Calculated properties

- orthorhombic BiLa3O7 (Cmcm, #63), Ca(La) (7-fold site), 1-in-12 replacement: r2SCAN+D3(BJ) total magnetic moment per cell 1 Bohr magnetons, largest atomic spin magnetic moment 0.725 Bohr magnetons
- rhombohedral Nb3ZrMg4N8 (R-3m, #166), neutral v(N) (next to 3 Mg and 3 Nb), 32-site supercell: optB86b-vdW mean density of states in a window of roughly ±0.4 eV centred on EF 0.289 states/eV per atom
- rhombohedral ZnNiBe6 (R-3m, #166), (11-20) face, 9.2-Å-thick slab: DFT (PBEsol) mean density of states in a window of roughly ±0.2 eV centred on EF 0.282 states/eV per atom
- BiIn2SbTe6 (Pm), sheet, 1 layer: r2SCAN+D4 cleavage energy 0.25 J m⁻²
- cubic RhFe4Cr (F-43m, #216), Au(Rh), 1-in-4 replacement: DFT (r2SCAN) mean density of states in a window of roughly ±0.4 eV centred on EF 0.820 states/eV per atom, spin polarization ratio near the Fermi energy 13.11 %, largest atomic spin magnetic moment 3.409 Bohr magnetons
- Co3PdNi (Cmcm), (001) surface, 8.1 Å film: DFT (r2SCAN) magnetic moment per atom 1.36 Bohr magnetons per atom
- rhombohedral AlZn3Mg2 (R-3m, #166): DFT (r2SCAN) mean density of states in a window of roughly ±0.4 eV centred on EF 0.306 states/eV per atom
- Rh2Pd (I4/mmm), (100) surface, 8.1 Å film: BLYP WF 4.46 eV